First-principles data

With hybrid DFT (HSE06), we obtain for a B-on-Al substitution (BAl) (site 2 of 3) in ordered In$_{0.25}$Al$_{0.75}$P (space group Pm) (1 out of 12) (remark: doubtful: it includes the strain energy of another functional's geometry) a substitution energy of 1.8 eV. With r2SCAN+SOC, we obtain for a S-on-Se substitution (SSe) (next to 3 Ta) in TaZrSe$_{4}$ (space group P$\bar{3}$m1) (1 out of 16) (remark: doubtful: it includes the strain energy of another functional's geometry) a substitution energy of -0.3 eV. Calculations on the (11$\bar{2}$0) face of MnNaRb$_{2}$H$_{6}$ (space group P$\bar{3}$m1) (film thickness 11.9 Å) with rev-vdW-DF2 yield an electron work function of 2.2 eV. Calculations on the (110) face of ZnAu$_{2}$Y$_{3}$ (space group P4/mmm) (film thickness 10.1 Å) with MGGAC yield an electron work function of 3.5 eV.